{"formula": "Si(100)-(2×1), with one H on each dimer atom, then modified (H replaced by Br: 5.1 per nm²)", "case": "recoil ejection of Br from the surface, kick along the outward normal to the Br atom, which has 1 Br-Si bond to the surface and is outermost, 1.18 nm² cell at 0 K, one trajectory after a recoil of 4.909 eV", "xc": "r²SCAN molecular dynamics", "instantaneous restoring force experienced by Br at time 16.19 fs [eV/Å]": 2.32, "instantaneous restoring force experienced by Br at time 33.79 fs [eV/Å]": 2.23, "instantaneous restoring force experienced by Br at time 53.59 fs [eV/Å]": 1.96, "instantaneous restoring force experienced by Br at time 79.99 fs [eV/Å]": 1.42, "instantaneous restoring force experienced by Br at time 117.39 fs [eV/Å]": 0.40}